Calculated properties

Q: What does r²SCAN+rVV10 give for monoclinic Tl₄V₂O₆(OH)₂·H₂O [C2]?
A: The volume is 15 Å³ per atom.

Task: estimate the scattering in proportion to the density of states in r²SCAN result for monoclinic PtI₂ [P2₁/c] (temperature: 300, doping: 18).
Answer: Seebeck coefficient with 10¹⁸ electrons per cm³ at 300 K, with scattering in proportion to the density of states -424 μV/K and Seebeck coefficient with 10¹⁸ holes per cm³ at 300 K, with scattering in proportion to the density of states 530 μV/K

Q: What does phonons alone in PBEsol, at 300 K give for Zr2InC MAX phase [P63/mmc]?
A: The mean free path of electrons at 300 K is 15.0 nm.

Task: estimate the r2SCAN result for orthorhombic Ba₂Ag₃Cd [Imm2].
Answer: formation energy -0.3 eV per atom